Calculated properties

Formula  Symmetry  System  Theory  Remark  Result
Ti$_{3}$AlC$_{2}$ MAX phase  -  tin replacing titanium (3-fold site), site fraction 1/24  PBEsol  -  density of states within about 0.4 eV of the Fermi level 0.321 states/eV per atom
Hf2SiGe  P4/mmm  -  AM05  -  density of states within about 0.4 eV of the Fermi level 0.285 states/eV per atom; shear modulus (Hill average) 42.86 GPa; Young's modulus (Hill average) 115.6 GPa; energy of mixing from HfSi and HfGe in the Fm-3m structure 2.585 meV/atom; Poisson's ratio (Hill average) 0.349; longitudinal speed of sound in a polycrystal 4.288 km/s
Sc$_{3}$Fe$_{4}$Ge$_{2}$Si$_{2}$  Immm  neutral scandium on the germanium site, supercell of 33 atoms  PBEsol  not the ground state  density of states within about 0.4 eV of the Fermi level 0.871 states/eV per atom; spin polarisation near the Fermi level -32.66 %; net spin moment of the cell 15.64 μB; largest spin moment on one atom 1.570 μB
NbVGe2Sb2  P4mm  -  HSE06  -  density of states within about 0.4 eV of the Fermi level 0.191 states/eV per atom
Mg$_{3}$ZrIr$_{4}$  P4/mmm  neutral magnesium on the iridium site, supercell of 32 atoms  HSE12s  -  density of states within about 0.4 eV of the Fermi level 0.243 states/eV per atom
La$_{6}$PtZn$_{5}$  Cmmm  -  vdW-DF3-opt1  -  density of states within about 0.4 eV of the Fermi level 0.877 states/eV per atom
V$_{5}$RuSi$_{2}$  P$\bar{4}$m2  -  r2SCAN+rVV10  -  density of states within about 0.4 eV of the Fermi level 0.546 states/eV per atom
Zr4TiNbN6  P3m1  O substituting for N (site 2 of 6), 1 in 24  optPBE-vdW  doubtful: the cells may differ in a second way, such as a distortion that only some of them made, so their differences needn't come from the stated change  density of states within about 0.4 eV of the Fermi level 0.376 states/eV per atom